First-principles data

(0001) surface of β-Si3N4 terminated by OH (6.0 nm⁻²) and NH (6.0 nm⁻²), etch step (*N)2(*NH)Si(OH) + HCl(g) → (*N)(*NH)SiCl(OH) + *NH (HCl breaking the Si-N back bond (to *N)), 1.50 nm² cell by HSE06-D3(BJ)//r2SCAN+rVV10 (remark: one edge is a state of the slab's back; the surface is metastable, as it has a lower form) → calculated gap of the thin slab with its surface states (before the step) 5.02 eV, highest occupied level of the slab (before the step, relative to vacuum) -7.26 eV, lowest unoccupied level of the slab (before the step, relative to vacuum) -2.24 eV, calculated gap of the thin slab with its surface states (with the products adsorbed) 5.03 eV
indium gallium zinc oxide (InGaZnO4) in P2/m, Au_{Ga} center, Ga and Zn ordered in rows, charge +1, spin 1/2, about Cs symmetry, nucleus: O with 2 Zn at 2.00 Å, 1 Ga at 2.10 Å and 1 Au at 2.24 Å, with the most spin by r2SCAN on HSE06 geometries → quadrupole coupling eQVzz/h of ¹⁷O -9.11 MHz, net spin on the atom (in its Voronoi cell) 0.463 electrons
gaseous RuCp, name: (cyclopentadienyl)ruthenium by ωB97M-V//ωB97X-D3(BJ) → Ru 4d share of the orbital emptied by vertical ionization 59 %, C 2p share of the orbital emptied by vertical ionization 36 %, share of the orbital emptied by vertical ionization that lies outside the free atoms' occupied shells 5 %, root-mean-square radius of the orbital emptied by vertical ionization 1.7 Å
the reaction HCl* → Cl* + H* on Rh(111) precovered with 4.0 Cl per nm², 1.01 nm² cell by rev-vdW-DF2 (remark: this method missed its lab check on clean surfaces' barriers; any barrier to entering the layer is left out; the saddle is mainly another motion than the bond's breaking) → energy of the transition state relative to the gas-phase reactant -0.29 eV